We ran r²SCAN on Ga on Si's site next to interstitial H in α-quartz SiO2 (P3221) (charge 0, C1 symmetry, local vibrational mode: the only one, mainly a stretch of O-H) and found that its share of the mode's kinetic energy (on the defect's H) is 0.94, its share of the mode's kinetic energy (on an O 0.98 Å from the defect's H) is 0.06 and its angle of the motion from the c axis (for the defect's H) is 78 degrees.
We ran PBEsol ΔSCF on r2SCAN+rVV10 geometries on a Cl atom (in Cl2Ti; bonded to Ti, and to Mo of the surface) of the adsorbed product of the step TiCl3* → TiCl2* + Cl* (earlier: TiCl4 dissociates at its bond to Cl) on bare Mo(110) (coverage 0.89 per nm²) (remark: its lab check passed, but had no case like this; the product may have lower forms) and found that its core-level Cl 2p3/2 binding energy (from the Fermi level, calibrated to one measured line) is 199.00 eV.
When gaseous Br2 (name: bromine) is calculated with ωB97X-D3(BJ), the zero-point energy is 0.022 eV and the harmonic wavenumber is 348 cm-1.
We ran r2SCAN-D4//PBE0-D3(BJ) on the gas-phase reaction RhCp(vtms)(CO) → RhCp(vtms) + CO (vtms: vinyltrimethylsilane) (remark: not checked against measurements) and found that its bond dissociation enthalpy at 298 K is 197.2 kJ/mol.
When 1L-SnS (SnS-type) (zigzag lattice constant changed by +2%, armchair unchanged, internal coordinates relaxed from a polar input structure) is calculated with HSE06 on r2SCAN+rVV10 geometries (remark: not checked against measurements), the valence band maximum relative to the vacuum above (at Γ) is -5.168 eV and the conduction band minimum relative to the vacuum above (at 0.80 of the way from Γ to Y) is -2.839 eV.
When the splitting of a free CFCl2I molecule into neutral CCl2I and F fragments is calculated with PBE0-D3(BJ)//ωB97X-D3(BJ) (remark: not checked against measurements), the bond dissociation energy at 0 K is 4.24 eV.
When I atom transfer from adsorbed SiBr3I to the Si-terminated NbSi2(10-12) surface, leaving SiBr3* is calculated with rev-vdW-DF2, the Si-I distance in the transition state (breaking bond) is 2.87 Å, the magnitude of the transition state's imaginary frequency (rigid slab) is 27 cm-1, the net Bader charge on the adsorbate in the transition state is -0.44 e and the zero-point correction to the forward barrier is -0.02 eV.
We ran DD-RSH-CAM on Mo on In's site in wurtzite InN (P63mc) and found that its distance from the Mo atom to its nearest neighbour, N (charge +3) is 1.85 Å and its displacement of the Mo atom from the lattice site (charge +3) is 0.01 Å.